DFT results

DFT-PBE predicts that a (001) slab of CuSr<sub>2</sub>O<sub>3</sub> (Immm) (12.5 Å film) (remark: doubtful: it includes the strain energy of another functional's geometry) has a surface energy of 0.5 J/m2.
DFT-PBE gives Ga substituting for Si in SiC (R-3m) (1 in 14) a substitution energy E<sub>sub</sub> of 1.4 eV.
DFT-r2SCAN predicts that a (100) slab of Fe<sub>2</sub>SrAs<sub>2</sub> (I4/mmm) (4.0 Å film) (remark: doubtful: it includes the strain energy of another functional's geometry) has a surface energy of 1.2 J/m2.
r2SCAN+rVV10 gives Nb substituting for Ta (11-fold site) in Co<sub>3</sub>TaTi<sub>2</sub> (Cm) (16.7% Nb) a DOS within ~0.4 eV of E<sub>F</sub> of 0.888 states/eV per atom.
PET-MAD-S 1.6 (machine-learned potential) gives a (11-20) slab of B<sub>3</sub>PAsSb (P3m1) (6.8 Å film) a surface energy of 1.4 J/m2.
r2SCAN+SOC gives S substituting for N in NaCl-type ThN (1 in 16) a DOS within ~0.4 eV of E<sub>F</sub> of 0.429 states/eV per atom.
rev-vdW-DF2 predicts that a 2D sheet of Ge<sub>2</sub>PbC<sub>3</sub> (P3m1) (2 layers) (remark: doubtful) has a cleavage energy of 0.5 J/m2.
revTPSS gives GeSnO4 (Cmmm) a theoretical E<sub>g</sub>^dir of 0.760 eV.
LAK gives SnTi<sub>3</sub>O<sub>8</sub> (Immm) a theoretical largest spacing between adjacent energy levels near the Fermi level of 2.389 eV and a theoretical HOMO-LUMO energy gap ΔE<sub>HL</sub> of 2.389 eV.
SevenNet-0 (machine-learned potential) gives Al<sub>5</sub>Cu<sub>2</sub>Rh<sub>5</sub>Nb<sub>2</sub> (P4mm) a mean atomic volume of 14 Å3/atom.
revPBE gives a (111) slab of Sn<sub>2</sub>Au (Fm-3m) (7.7 Å film) a WF of 3.8 eV.
rev-vdW-DF2 gives a 2D sheet of AlTlBr<sub>4</sub> (C2/m) (2 layers) a directional harmonic mean hole mass ⟨1/m<sub>h</sub>*⟩⁻¹ of 0.720 m0.